Calculated properties

tetragonal FeCo2In [P4/mmm]
functional: LDA
density of states within about 0.2 eV of the Fermi level: 0.607 states/eV per atom
mean Fermi velocity: 2.983 10⁵ m/s
spin polarisation near the Fermi level: -23.28 %
largest spin moment on one atom: 2.688 μB
magnetocrystalline anisotropy (positive for an easy axis): -0.068 meV/atom
magnetocrystalline anisotropy per volume (positive for an easy axis): -0.880 MJ/m³

Y4Hf3Zr3O18 [Cm]
functional: r²SCAN
shortest distance from O to its first shell of neighbours: 1.996 Å
longest distance from O to its first shell of neighbours: 2.376 Å

monoclinic AgCdAlTe3 [Cm], (001) plane strained biaxially by +0.8%
functional: evGW@r2SCAN
calculated smallest direct gap: 1.613 eV

rhombohedral Ir4Co [R-3m]
functional: GGA-PBEsol
density of states within about 0.2 eV of the Fermi level: 1.023 states/eV per atom
spin polarisation near the Fermi level: -10.48 %
largest spin moment on one atom: 1.487 μB

rhombohedral HfWCSi [R3m]
functional: r²SCAN
remark: doubtful: the average over energy may be far from the value at the Fermi level itself, and can even change the other way
density of states within about 0.2 eV of the Fermi level: 0.249 states/eV per atom

MgLa2CoAu [P4/mmm]
functional: MACE-MPA-0 (machine-learned potential)
remark: without LO-TO splitting
top optical phonon: 373 cm⁻¹

tetragonal Y4CSn2 [I4/mmm]
functional: r²SCAN
energy of formation: -0.87 eV per atom

cubic CaCrF6 [Fm-3m], in the CaTiF6 lattice
functional: SCAN
net moment: 0.25 μB per atom

tetragonal RbAg2PS4 [I-42m]
functional: GGA-PBEsol
density: 4.265 g/cm³
mean distance to the nearest neighbour: 2.325 Å
lattice constant a: 6.554 Å
lattice constant c: 8.348 Å
mean distance from the Rb site to its 8 nearest neighbours: 3.306 Å

triclinic Li7Nb12S24 [P-1]
functional: r²SCAN
remark: without LO-TO splitting
top optical phonon: 410 cm⁻¹

Ir5InAl4 [P4/mmm]
functional: r²SCAN
lattice constant a: 2.980 Å
lattice constant c: 15.88 Å
density: 13.93 g/cm³
mean distance to the nearest neighbour: 2.595 Å

monoclinic As2TeSeBr2 [Pm], ordered Pm structure with 62% unlike-atom pairs
functional: LDA
calculated band gap: 0.70 eV

FeS [P-6m2]
functional: r²SCAN
remark: not the ground state
net moment: 1.93 μB per atom

orthorhombic SrEuPd2As2 [Imm2]
functional: HSE
remark: doubtful: it includes the strain energy of another functional's geometry
energy of formation: -1.10 eV per atom

Pd3In4 [C2/m]
functional: GGA-PBEsol
density: 8.940 g/cm³
mean distance to the nearest neighbour: 2.709 Å
lattice constant a: 7.151 Å
lattice constant b: 4.175 Å
lattice constant c: 9.979 Å
β of the conventional cell: 103.9 °

rhombohedral CrWN2 [R3m], up-up-down spin configuration
functional: r²SCAN
net moment: 0.21 μB per atom

C16H10ZnN4O2 [P-1], +1.2% uniaxial strain along [100]
functional: HSE06+D3
calculated band gap: 3.51 eV

C4O6 [P21/c]
functional: MGGAC
remark: doubtful
hole mass (harmonic mean over directions): 5.146 m_e

Pb3Sn2HgS6 [C2/m]
functional: GGA-PBEsol
lowest optical phonon at the zone centre (negative if imaginary): 17.03 cm⁻¹

tetragonal Sr2ZrSnO6 [P4/mmm]
functional: evGW0@r2SCAN
calculated band gap: 4.95 eV

Ta2V3W [R-3m], -1% biaxial strain in the (11-20) plane
functional: LDA
volume: 14.7 Å³ per atom

orthorhombic KAuS2 [Cmcm]
functional: GGA-PBEsol
hole mass (harmonic mean over directions): 1.191 m_e

rhombohedral In4C3 [R-3m], uniaxially strained by +3% along [11-20]
functional: GGA-PBEsol
density of states within about 0.2 eV of the Fermi level: 0.056 states/eV per atom
energy relative to the unstrained cell: 6.602 meV/atom
uniaxial stress, positive in tension: 4.149 GPa

TaTi2C2 [P63/mmc]
functional: WC
density of states within about 0.2 eV of the Fermi level: 0.637 states/eV per atom